First-principles data

compound, case, functional, remark, E_def(sheet) [eV], total magnetization [μB], "largest counter-aligned local moment, magnitude within its PAW sphere [μB]", "largest per-atom magnetic moment, absolute size within its PAW sphere [μB]"
single Ne atom on freestanding graphene with one C monovacancy, at the saddle point for passage through the sheet, r2SCAN+rVV10, a lower path may be missing, 3.49, 2, 0.21, 0.63